Calculated properties

Q: What does r2SCAN-D4//ωB97X-D3(BJ) give for gaseous FeCl2(CO)2 (name: dicarbonyldichloroiron) (remark: not checked against measurements; a ground state's spin is unsure)?
A: The adiabatic ionization energy is 8.80 eV.

Task: estimate the DFT (r2SCAN) result for an O atom (bonded to 3 In and 1 Ga; 2.74 Å from the defect) at interstitial H (charge -1; as H on metal; nearest metals In at 1.8 Å, In at 2.2 Å, In at 2.5 Å, In at 3.0 Å and In at 3.2 Å) in In-Ga-O in the amorphous phase (In:Ga at. ratio 2:1) (remark: such values missed their lab check; a learned potential made the glass; usually not the lowest form at this charge; includes a lasting rearrangement of the glass).
Answer: quadrupole coupling C_Q of ¹⁷O 2.10 MHz and field-gradient asymmetry η 0.82

Q: What does ωB97M-V//ωB97X-D3(BJ) give for the gas-phase dissociation GaMeEt⁺ → GaMe + C2H5⁺ (remark: not checked against measurements)?
A: The dissociation energy at 0 K is 3.33 eV.

Q: What does transition-state theory on rev-vdW-DF2//r2SCAN+rVV10 give for bis(ethylbenzene)molybdenum adsorbed on bare Pt(111) (1.07 nm² cell) (remark: this method missed its lab check on desorption; a structure isn't fully relaxed; crowded by its periodic images; its electronic state is in doubt; the adsorbed molecule has a nearly broken bond)?
A: The Arrhenius activation energy of molecular desorption (250 °C) is 2.90 eV, the log10 of the rate constant of molecular desorption in s⁻¹ (150 °C) is -13.8, the log10 of the rate constant of molecular desorption in s⁻¹ (250 °C) is -7.2, the log10 of the rate constant of molecular desorption in s⁻¹ (350 °C) is -2.7 and the log10 of the rate constant of molecular desorption in s⁻¹ (450 °C) is 0.5.

Q: What does rev-vdW-DF2 give for Si2Cl6(ads) → SiCl2SiCl3(ads) + Cl(ads) on Ni-terminated δ-Ni2Si(100) (axes b < a < c) (remark: the saddle is mainly another motion than the bond's breaking)?
A: The Cl-Si distance in the transition state (breaking bond) is 2.10 Å, the magnitude of the transition state's imaginary frequency (rigid slab) is 98 cm-1, the net Bader charge on the adsorbate in the transition state is -0.15 e and the zero-point correction to the forward barrier is -0.01 eV.

Task: estimate the LAK on r2SCAN geometries result for an O atom (bonded to 2 In and 1 Ga at 1.84 to 2.09 Å) in amorphous InGaZnO_x (In/Ga/Zn molar ratio 1/1/2) (defect-free, melt-quenched sample 1) (remark: such values missed their lab check; a learned potential made the glass).
Answer: quadrupole coupling C_Q of ¹⁷O 4.51 MHz

Task: estimate the transition-state theory on RPBE//r2SCAN+rVV10 result for the etch step (*O)2SiF2 + COF2(g) → (*O)SiF3 + *OCOF (COF2 breaking the Si-O back bond; once the site has reacted with 1 HF) on OH-functionalized amorphous SiO2 at 4.1 OH/nm² (1.45 nm² slab cell, reaction at the Si with starting bonds of 1.57 and 1.58 Å to F and 1.59 and 1.61 Å to O, of which the 1.61 Å one is cleaved) (remark: r2SCAN+rVV10 missed its lab check on barriers; one patch of a glass that a learned potential made; one site of one small amorphous model; the surface is metastable, as it has a lower form).
Answer: log10 of the rate of crossing the barrier in s⁻¹ (from the gas at 1 Torr, per free site, 25 °C) -38.3, log10 of the rate of crossing the barrier in s⁻¹ (from the gas at 1 Torr, per free site, 250 °C) -21.7 and log10 of the rate of crossing the barrier in s⁻¹ (from the gas at 1 Torr, per free site, 600 °C) -12.7

Task: estimate the r2SCAN+rVV10 result for OsCp2 adsorbed on bare Cu(111) (1.14 intact molecules per nm²) (remark: this method missed its lab check).
Answer: adsorption energy (negative if bound) -0.77 eV

Task: estimate the PBE0-D3(BJ)/SMD//B3LYP-D4 result for the aqueous cleavage of the Ge-Si bond of GeH(SiH3)2-SiH3 (a cluster model of SiGe) by water (3 further explicit waters, in pure water, an alternative to the lowest path found, direct path with no adduct) (remark: this method missed its lab check; rough, as a constrained structure stands in for a saddle; ωB97M-V's barriers for Ge and SiGe are far above those from measured etch rates).
Answer: Gibbs energy barrier at 25 °C (largest rise from the reactants or any minimum reached first) 205.3 kJ/mol

Q: What does RPBE on r2SCAN geometries give for one impact of a neutral 5 eV Ar atom on graphite(0001) surface (incidence angle 60° from the surface normal, impact parameters 1.38 and 1.31 Å to two top-layer C atoms, slab at 0 K, at peak force on the projectile) (remark: not checked against measurements; one trajectory, not a mean)?
A: The potential energy (relative to the slab at rest and the projectile far away) is 1.10 eV.

Q: What does ωB97M-V//ωB97X-D3(BJ) give for gaseous CoOCl⁺ (quartet, cation of: chlorooxocobalt) (remark: the doublet is spin-contaminated, so the true gap may differ much; a ground state's spin is unsure)?
A: The electronic energy of the doublet relative to the quartet is 0.29 eV.

Task: estimate the DD-PBE0 result for interstitial O in amorphous In-Zn oxide (In:Zn = 5:1) (at a site where it rests at charge 0 as a peroxide ion, with O bonded to In at 2.13 Å, In at 2.21 Å, and O bonded to In at 2.14 Å, In at 2.33 Å, In at 2.63 Å) (remark: a learned potential made the glass; not checked against measurements, and a related check on crystals missed; one site in one model).
Answer: transition level below conduction band (0/-2) 0.65 eV and transition level above valence band (0/-2) 1.74 eV

Task: estimate the r2SCAN on r2SCAN+rVV10 geometries result for a Hf atom (in Cl3Hf; bonded to 3 Cl, and to P of the surface) of the adsorbed product of the step HfCl4 → HfCl3* + Cl* on clean InP(110) surface (0.68 nm⁻² coverage) (remark: the product may have lower forms).
Answer: Bader charge of Hf (ground state) 2.17 e

Q: What does DFT (r2SCAN) give for an In atom (bonded to 5 O; 2.73 Å from the defect) at interstitial H (charge +1; as a hydroxyl; nearest metals Zn at 2.4 Å, In at 2.7 Å, In at 2.7 Å, Zn at 2.8 Å and In at 2.9 Å) in In-Zn-O in the amorphous phase (In:Zn at. ratio 2:1) (remark: such values missed their lab check, which had only other elements; a learned potential made the glass; includes a lasting rearrangement of the glass; the sign means little, as η is near 1)?
A: The quadrupole coupling C_Q of ¹¹⁵In is -130 MHz and the field-gradient asymmetry η is 0.90.

Q: What does PW6B95-D3(BJ)//ωB97X-D3(BJ) give for the gas-phase reaction ZrF4 + CH3OH → Zr(CH3O)F3 + HF (remark: the same calculation in ωB97M-V missed its lab check on activation energies; the saddle lies below the separated products)?
A: The activation enthalpy at 298 K (from separated reactants, singlet path) is -1.9 kJ/mol.

Q: What does ωB97M-V/SMD//B3LYP-D4 give for the first intermediate in the aqueous cleavage of the Si-O bond of Si(OSiH3)F2-OSiH3 (a cluster model of SiO2) by acid hydrolysis with H3O⁺ (3 further explicit waters, etchant at 1 mol/L, associative path; at this point: adduct)?
A: The Si-O Wiberg bond order (bond to the leaving group) is 0.72, the intrinsic atomic orbital charge on the central Si is 1.99 e and the intrinsic atomic orbital charge on the leaving O is -1.02 e.

Q: What does r2SCAN + SOC + Boltzmann transport with a constant relaxation time give for gamma-Nb4N3 (I4/mmm, No. 139) (structure optimized with r2SCAN) (remark: the same calculation in r2SCAN missed its lab check on Hall coefficients for a constant mean free path; a component's sign depends on the scattering that is assumed)?
A: The ordinary weak-field Hall coefficient at 295 K (negative if electron-like) (field along a) is 0.404 ×10⁻¹⁰ m³/C, the ordinary weak-field Hall coefficient at 295 K (negative if electron-like) (field along c) is -0.666 ×10⁻¹⁰ m³/C and the ordinary weak-field Hall coefficient at 295 K (negative if electron-like) (averaged over directions) is 0.048 ×10⁻¹⁰ m³/C.

Task: estimate the r2SCAN molecular dynamics result for one impact of a neutral 8 eV He atom on bare W(100) (incident along the normal, on a line that passes 0.46 Å from W at the top and 1.80 Å from W 1.5 Å below the top, slab at 0 K, depths below the host's highest atom, negative above it) (remark: one trajectory, not a mean).
Answer: kinetic energy of the slab (at 20.2 fs) 0.47 eV, kinetic energy of the slab (at 23.7 fs) 0.46 eV, kinetic energy of the slab (at 27.2 fs) 0.44 eV, kinetic energy of the slab (at 30.6 fs) 0.41 eV and kinetic energy of the slab (at 71.2 fs) 0.13 eV

Q: What does CCSD(T)//PBE0-D3(BJ) give for the gas-phase reaction InCpMe2 → InMe2 + Cp (remark: not checked against measurements)?
A: The bond dissociation enthalpy at 298 K is 259.9 kJ/mol.

Task: estimate the B2GP-PLYP-D3(BJ)//ωB97X-D3(BJ) result for the dissociative attachment process e + CHI → I⁻ + CH in the gas phase (remark: not checked against measurements; a ground state's spin is unsure).
Answer: thermochemical threshold energy at 0 K -0.30 eV

Task: estimate the LAK + Boltzmann transport with a constant mean free path result for Zr5Sn4 (P63/mcm, No. 193) (structure optimized with r2SCAN) (remark: the same calculation in r2SCAN missed its lab check; so anisotropic that a polycrystal's value can lie far from the mean).
Answer: ordinary weak-field Hall coefficient at 295 K (negative if electron-like) (field along a) 2.72 ×10⁻¹⁰ m³/C, ordinary weak-field Hall coefficient at 295 K (negative if electron-like) (field along c) 6.08 ×10⁻¹⁰ m³/C and ordinary weak-field Hall coefficient at 295 K (negative if electron-like) (averaged over directions) 3.84 ×10⁻¹⁰ m³/C

Q: What does scalar-relativistic r2SCAN give for the As + Sr system (two neutral atoms in free space) (lowest state found, a positive value means Sr is the positive end of the dipole)?
A: The dipole moment (1.3 Å apart) is 0.99 D, the dipole moment (1.4 Å apart) is 1.08 D, the dipole moment (1.5 Å apart) is 0.89 D, the dipole moment (1.6 Å apart) is 0.19 D, the dipole moment (1.8 Å apart) is 3.23 D and the dipole moment (2 Å apart) is 6.08 D.

Q: What does ωB97M-V/C-PCM//B3LYP-D4 with no outer waters and a literature proton hydration energy give for the aqueous half-reaction [Cu(NO3)2(H2O)4] + e⁻ ⇌ [Cu(NO3)2(H2O)2]⁻ + 2 H2O (ligand, in any protonation state: nitrate) (remark: the same calculation in ωB97M-V/SMD missed its lab check)?
A: The standard reduction potential vs SHE is 0.67 V.

Q: What does r2SCAN+rVV10 on rescaled PBEsol geometries give for the step along [010] on the Al-terminated (100) surface of NiAl (Pm-3m, No. 221) (unreconstructed, monatomic height) (remark: this method missed its lab check; not converged with the slab's thickness or the k-mesh)?
A: The step formation energy per length (extrapolated to an isolated step from terraces 5.7 to 14.3 Å wide) is 13.2 meV/Å.

Q: What does ωB97X-D3(BJ) give for gaseous Ru(allyl)Br(CO)3⁻ (doublet, rearranged, anion of: (allyl)bromotricarbonylruthenium)?
A: The shortest Ru-C distance is 1.865 Å and the Ru-Br distance is 2.579 Å.

Task: estimate the PBE0-D3(BJ)//ωB97X-D3(BJ) result for the gas-phase reaction Hf(MeCp)2(CH3)2 + cyclo[OSiH2OSiH2OSiH2] → Hf(OSiH2OSiH2OSiH2CH3)(MeCp)2(CH3) (second reactant: a molecular model of a siloxane ring of three Si; surface modeled: silica) (remark: not checked against measurements).
Answer: reaction enthalpy at 298 K -117.4 kJ/mol

Q: What does ωB97M-V//r2SCAN+rVV10 give for the reaction OH* + MeSO3H → O3SMe* + H2O (surface group's replacement) on hydroxylated (010) surface of β-Ga2O3 with terminal and bridging OH densities of 5.8 and 5.8 nm⁻², respectively (surface cell area 1.37 nm²) (remark: not checked against measurements; no saddle was found; the barrier from the intact adsorbed state is unknown)?
A: The overall barrier (largest rise from any state to a later one, desorption included) is 0.74 eV.

Task: estimate the B2GP-PLYP-D3(BJ)//ωB97X-D3(BJ) result for the gas-phase dissociation SnCl2(SMe2) → SnCl(SMe2) + Cl (remark: not checked against measurements).
Answer: bond dissociation energy at 0 K 4.02 eV

Task: estimate the DFT (r2SCAN) result for an In atom (bonded to 5 O; 2.73 Å from the defect) at interstitial H (charge -1; as H on metal; nearest metals Zn at 1.6 Å, Zn at 1.8 Å, In at 2.7 Å, In at 2.7 Å and Zn at 3.2 Å) in InGaZnO4 in the amorphous state (remark: such values missed their lab check, which had only other elements; a learned potential made the glass; usually not the lowest form at this charge; includes a lasting rearrangement of the glass).
Answer: quadrupole coupling C_Q of ¹¹⁵In 263 MHz and field-gradient asymmetry η 0.73

Task: estimate the CCSD(T)//ωB97X-D3(BJ) result for the gas-phase dissociative ionization e⁻ + YFCl2 → YFCl⁺ + Cl + 2 e⁻ (remark: not checked against measurements).
Answer: thermochemical threshold energy at 0 K 11.86 eV

Task: estimate the transition-state theory on ωB97M-V//PBE0-D3(BJ) result for the gas-phase reaction Mo(OiPr)4 → MoH(OiPr)3 + Me2CO (remark: not checked against measurements; a ground state's spin is unsure).
Answer: log10 of the high-pressure rate constant in s⁻¹ (200 °C) 0.1, log10 of the high-pressure rate constant in s⁻¹ (300 °C) 2.4 and log10 of the high-pressure rate constant in s⁻¹ (400 °C) 4.1

Task: estimate the optB86b-vdW result for a trilayer slab of one MoSe2 layer beneath two WSe2 layers with atomic planes in the sequence AbA CaC AcA from bottom to top (stacking sequence read from the bottom up, capital letters denote anions, lattice-matched by strain) (remark: not checked against measurements).
Answer: spacing between the facing atomic planes of layers 1 and 2 (from the bottom) 3.179 Å and spacing between the facing atomic planes of layers 2 and 3 (from the bottom) 3.187 Å